According to rev-vdW-DF2, HgTaS2 (Pmc21) has an average volume per atom of 21.9 Å3/atom.
According to r2SCAN, of the electrons alone, at long wavelengths, ZnCuNaTe<sub>2</sub> (#119) has a linear birefringence of 0.109 and a refractive index n of 2.738.
According to an independent-particle absorption spectrum (r2SCAN+rVV10, shifted to G0W0's gap), InHfCl4F (C2/m) has an Abbe value of 32.8, a spread in the absorption edge across light polarizations of 0.32 eV, an α(230 nm) of 8.69 per μm, a birefringence value (Δn) at λ = 230 nm of 0.398, a RI at 230 nm of 2.43 and a calculated offset of the absorption edge above E<sub>g</sub> of 0.44 eV.
At the r2SCAN level, LuRhPdGe2 (I-4m2) shows a calculated band gap of 0.00 eV.
According to r2SCAN+rVV10, Mg<sub>3</sub>SiN (#221) has a net spin moment of 0.11 Bohr magnetons per atom.
As measured, GaAs (F-43m) has a formation enthalpy of -17 kcal/mol (298 K). According to r2SCAN+rVV10, zinc-blende GaAs (F-43m) has a ΔE<sub>f</sub> of -0.44 eV atom⁻¹.
At the HSE06 with spin-orbit coupling level, SnAg<sub>2</sub>TeI<sub>2</sub> (#160) shows a HSE06 lowest direct band gap minus fundamental band gap, both including spin–orbit coupling of 0.13 eV and a HSE06 VBM valley splitting of 0.000 meV.
At the r2SCAN level, Pd<sub>9</sub>SrAs<sub>2</sub>P<sub>3</sub> (#194) shows a calculated band gap of 0.00 eV.
At the r2SCAN with independent particles and r2SCAN's gap, at 589 nm level, CsTaF<sub>6</sub> (cesium hexafluorotantalate) (#148) (gap: own, wavelength: 589, thickness: 500) shows a real part of the refractive index at 589 nm (provided the direct gap exceeds the photon energy) of 1.56 and a birefringence Δn at 589 nm for a photon energy below the direct gap of 0.014.
According to an independent-particle absorption spectrum (r2SCAN, shifted to G0W0's gap), cubic calcium metatantalate has a birefringence value (Δn) at λ = 285 nm of 0.000, a RI at 285 nm of 2.45 and a calculated offset of the absorption edge above E<sub>g</sub> of 0.16 eV.
At the PBE level, KLiO (P63/mmc) shows a net spin moment of 0.00 Bohr magnetons per atom.
According to PBE, BiPd<sub>4</sub>Mn<sub>2</sub>Sb (#166) has a net spin moment of 1.08 Bohr magnetons per atom.